Simulation summary

Task: estimate the PBEsol+U+SOC result for BaSr2NiSi2O8 (P-3m1).
Answer: net magnetization 0.14 μB per atom

Q: What does BEEF-vdW give for the Ti-Ni-Ga compound Ti$_3$Ni$_2$Ga (P4/mmm, tetragonal) (on the lattice of Sc3Ni2Ga)?
A: The net magnetization is 0.38 μB per atom.

Task: estimate the GAM result for the hafnium zirconium vanadium nitride HfZr$_2$VN$_4$ (Pmmm, orthorhombic) (on the lattice of HfZr2NbN4).
Answer: net magnetization 0.26 μB per atom

Q: What does r²SCAN give for the Cr-Ag compound CrAg$_5$ (Cmmm, orthorhombic)?
A: The net magnetization is 0.75 μB per atom.

Task: estimate the optB86b-vdW result for Fe2NiZnN (P4/mmm).
Answer: net magnetization 0.82 μB per atom

Task: estimate the PBEsol result for Pt2Fe5Pd (I4/mmm).
Answer: net magnetization 1.84 μB per atom

Task: estimate the r2SCAN+SOC result for the Mg-Fe-Pt compound MgFePt$_2$ (P4/mmm, tetragonal) (-0.5% biaxial strain in the (001) plane).
Answer: net magnetization 0.93 μB per atom

Task: estimate the PBEsol result for NiWO4 (P2/c) (-2% biaxial strain in the (001) plane) (remark: not the ground state).
Answer: net magnetization 0.33 μB per atom

Q: What does rMS-RPBEl give for the cesium europium sulfide CsEuS$_2$ (P6$_3$/mmc, hexagonal)?
A: The net magnetization is 1.50 μB per atom.

Q: What does LDA give for the Fe-Cd-Ag compound FeCd$_2$Ag (P4/mmm, tetragonal) (+1% biaxial strain in the (001) plane)?
A: The net magnetization is 0.60 μB per atom.

Q: What does TASK give for the europium palladium platinum germanide Eu$_2$PdPtGe$_6$ (Amm2, orthorhombic)?
A: The net magnetization is 1.36 μB per atom.

Task: estimate the r2SCAN+rVV10 result for NiCuC4N4 (Cmcm).
Answer: net magnetization 0.10 μB per atom

Q: What does TASK give for the cesium sodium molybdenum chloride CsNaMoCl$_6$ (P312, trigonal) (+2.4% biaxial strain in the (0001) plane, other dimensions held)?
A: The net magnetization is 0.22 μB per atom.

Q: What does MGGAC give for CoSrS$_2$O$_8$ (C2/m, monoclinic)?
A: The net magnetization is 0.25 μB per atom.

Task: estimate the HSE06 result for the Mn-Fe-Al compound MnFe$_2$Al$_3$ (P4/mmm, tetragonal) (at 4 GPa) (remark: doubtful: the run may have ended in a false, metastable or unconverged electronic or spin state).
Answer: net magnetization 0.59 μB per atom

Q: What does optB86b-vdW+SOC give for inverse Heusler Mn2RuSn (F-43m) (-1.5% biaxial strain in the (111) plane)?
A: The net magnetization is 1.75 μB per atom.

Q: What does LDA give for Ge$_2$MnSe$_4$ (R$\bar{3}$m, rhombohedral) (at 2 GPa)?
A: The net magnetization is 0.45 μB per atom.

Q: What does PBEsol give for the lithium scandium manganese selenide Li$_2$ScMnSe$_4$ (P2/m, monoclinic)?
A: The net magnetization is 0.50 μB per atom.

Experiment gives Rh2FeSb (phase not stated) a saturation moment per atom of 0.7 μB (77 K, in 7 kOe).
Task: estimate the LDA result for the rhodium iron antimonide Rh$_2$FeSb (I4/mmm, tetragonal).
Answer: net magnetization 0.81 μB per atom

Task: estimate the LDA result for the barium titanium manganese selenide Ba$_2$TiMnSe$_6$ (P$\bar{3}$m1, trigonal) (+2.25% biaxial strain in the (0001) plane) (remark: not the ground state).
Answer: net magnetization 0.29 μB per atom

Task: estimate the BEEF-vdW result for the V-Au compound VAu (P4/nmm, tetragonal).
Answer: net magnetization 0.00 μB per atom

Task: estimate the LDA result for the Co-Al compound CoAl$_7$ (Fm$\bar{3}$m, cubic) (on the lattice of CoPd7).
Answer: net magnetization 0.00 μB per atom

Q: What does r²SCAN give for CrAlH₆ (R3̄)?
A: The net magnetization is 0.38 μB per atom.

Task: estimate the HISS result for the cerium gallium nitride Ce$_3$GaN (Pm$\bar{3}$m, cubic).
Answer: net magnetization 0.64 μB per atom

Q: What does r2SCAN+SOC give for the Ti-V-Pd compound TiVPd$_8$ (P4/m, tetragonal)?
A: The net magnetization is 0.25 μB per atom.

Q: What does PBEsol give for cesium hexafluoroosmate(V) (R$\bar{3}$m, rhombohedral) (+3.6% shear strain between [1-100] and [11-20])?
A: The net magnetization is 0.38 μB per atom.

Q: What does PBEsol give for the V-Fe-Co-Al compound V$_4$Fe$_5$CoAl$_2$ (I4/mmm, tetragonal)?
A: The net magnetization is 0.22 μB per atom.

Task: estimate the r²SCAN result for the Fe-Ni compound FeNi$_5$ (Cmmm, orthorhombic) (on the lattice of PdNi5).
Answer: net magnetization 1.13 μB per atom

Q: What does optB86b-vdW give for the strontium copper gold oxide Sr$_2$CuAuO$_4$ (P4/mmm, tetragonal)?
A: The net magnetization is 0.00 μB per atom.

Q: What does LDA give for the Mn-Co-Ga compound MnCo$_4$Ga$_3$ (R$\bar{3}$m, rhombohedral)?
A: The net magnetization is 0.55 μB per atom.

Task: estimate the HSE06 result for NaNiCl₃ (R3̄).
Answer: net magnetization 0.40 μB per atom

Q: What does PBEsol give for L12 TiCo3 (Pm-3m) (-1.2% biaxial strain in the (111) plane)?
A: The net magnetization is 0.11 μB per atom.